Formula & System & Method & Remark & Result \\
\hline
elementary step *SiF4 → *SiF3 + *F on tetragonal-phase MoSi2(110) with mixed Mo/Si termination & - & r2SCAN+rVV10//rev-vdW-DF2 & the same calculation in rev-vdW-DF2 missed its lab check; DFT didn't follow the whole path & activation barrier from the adsorbed reactant 0.59 eV; energy of the transition state relative to the gas-phase reactant 0.22 eV \\
the reaction AlCpI2* → AlI2* + (Cp)* on Al-terminated Al3Ti(110) & - & RPBE//rev-vdW-DF2 & - & activation barrier from the adsorbed reactant 0.45 eV; energy of the transition state relative to the gas-phase reactant -0.55 eV \\
AlH3Cl* → AlH2Cl* + H* on Mo(110) & - & rev-vdW-DF2 & this method missed its lab check; a bond is so stretched that an adsorbate may be little more than its pieces; the program warned about an electronic state; the barrier may be too low, as DFT didn't follow the whole path & activation barrier from the adsorbed reactant 0.41 eV \\
loss of C2H4* from Ir(C2H4)* to leave Ir* on the Si-terminated (011) facet of IrSi (axes chosen so that b < a < c) & - & r2SCAN+rVV10//rev-vdW-DF2 & the same calculation in rev-vdW-DF2 missed its lab check & activation barrier from the adsorbed reactant 1.44 eV \\
reaction Cu(hfac)2* → Cu(hfac)* + hfac* on Al-terminated θ-CuAl2(001) precovered with 3.8 C2H5 per nm² & 1.83 nm² cell, hfac: hexafluoroacetylacetonate & r2SCAN+rVV10//rev-vdW-DF2 & the same calculation in rev-vdW-DF2 missed its lab check on clean surfaces' barriers; the surface itself rearranges; further bonds break past the saddle & activation barrier from the adsorbed reactant 0.38 eV; energy of the transition state relative to the gas-phase reactant -4.63 eV; energy of the transition state less that on the clean surface, both relative to the gas 1.33 eV \\
the reaction BBB* → B2* + B* on Al/Rh-terminated RhAl(110) & - & rev-vdW-DF2 & this method missed its lab check; the barrier may be too low, as DFT didn't follow the whole path & activation barrier from the adsorbed reactant 1.20 eV \\
Si2* → 2 Si* on Ru(0001) & - & rev-vdW-DF2 & this method missed its lab check; an adsorbate's atoms are at most weakly bonded to each other & activation barrier from the adsorbed reactant 0.22 eV \\
surface step SiI2(ads) → SiI(ads) + I(ads) on CsCl-structured RuSi(110) with mixed Ru/Si termination & - & rev-vdW-DF2 & this method missed its lab check & activation barrier from the adsorbed reactant 0.06 eV; energy of the transition state relative to the gas-phase reactant -2.67 eV \\
CH3CH2CH* → CH3CH2C* + H* on Rh(111) & - & r2SCAN+rVV10//rev-vdW-DF2 & the same calculation in rev-vdW-DF2 missed its lab check; the slab's lower magnetic state isn't used & activation barrier from the adsorbed reactant 0.02 eV \\
CH3CHCH* → CH3CCH* + H* on the Si-terminated NiSi2(111) surface & - & rev-vdW-DF2 & this method missed its lab check & activation barrier from the adsorbed reactant 1.35 eV \\
reaction IrCp(CO)2* → Ir(cyclo[CCHCHCHCH])(CO)2* + H* on Ir(111) & - & RPBE//rev-vdW-DF2 & - & activation barrier from the adsorbed reactant 0.69 eV; energy of the transition state relative to the gas-phase reactant -0.68 eV \\
decomposition of adsorbed Ta(NH3)I3 to adsorbed Ta(NH2)I3 and adsorbed H on the nitrogen-terminated (10-11) face of ε-TaN & - & optB88-vdW//rev-vdW-DF2 & the same calculation in rev-vdW-DF2 missed its lab check; further bonds break past the saddle & activation barrier from the adsorbed reactant 0.65 eV \\
the reaction AlH2I* → AlHI* + H* on Al/Sc-terminated Al3Sc(111) & - & optB88-vdW//rev-vdW-DF2 & the same calculation in rev-vdW-DF2 missed its lab check & activation barrier from the adsorbed reactant 0.04 eV; energy of the transition state relative to the gas-phase reactant -1.84 eV \\
elementary step SiHI3* + * → SiI3* + H* on tetragonal WSi2(112) with Si termination & - & r2SCAN+rVV10//rev-vdW-DF2 & the same calculation in rev-vdW-DF2 missed its lab check; a pose with a barely broken bond is lower; further bonds break past the saddle & activation barrier from the adsorbed reactant 0.24 eV \\
the reaction SiClF* → SiF* + Cl* on Si-terminated CoSi2(111) & - & optB88-vdW//rev-vdW-DF2 & the same calculation in rev-vdW-DF2 missed its lab check & activation barrier from the adsorbed reactant 0.83 eV \\
the reaction SiF3CH3* → SiF2CH3* + F* on Si-terminated C54-TiSi2(111) & - & r2SCAN+rVV10//rev-vdW-DF2 & the same calculation in rev-vdW-DF2 missed its lab check & activation barrier from the adsorbed reactant 1.01 eV; energy of the transition state relative to the gas-phase reactant 0.72 eV \\
reaction Al(CH3)3* → Al(CH3)2* + CH3* on Al/Ni-terminated NiAl(110) precovered with 3.7 (Cp) per nm² & A = 1.64 nm² & rev-vdW-DF2 & this method missed its lab check on clean surfaces' barriers; it may split as it lands; the barrier may be too high, as the path starts above the reactants' lowest state; the saddle has no imaginary mode on a rigid slab; the saddle is mainly another motion than the bond's breaking & activation barrier from the adsorbed reactant 1.25 eV \\
elementary step MoO(NH3)Cl4* → MoO(NH2)Cl4* + H* on β-Mo2N(001) (Mo/N termination) & - & rev-vdW-DF2 & this method missed its lab check; a much lower path may exist & activation barrier from the adsorbed reactant 2.08 eV \\
reaction Ti(CH3)(Cp)* → Ti(CH3)* + (Cp)* on Si-terminated TiSi(210) (axes b < c < a) & - & optB88-vdW//rev-vdW-DF2 & the same calculation in rev-vdW-DF2 missed its lab check; the saddle has no imaginary mode on a rigid slab; DFT didn't follow the whole path & activation barrier from the adsorbed reactant 1.71 eV \\
fragmentation of adsorbed Ta(C2H4)F4 into TaF4 and C2H4 adspecies on Al-terminated Al3Ta(110) & - & optB88-vdW//rev-vdW-DF2 & the same calculation in rev-vdW-DF2 missed its lab check & activation barrier from the adsorbed reactant 0.85 eV \\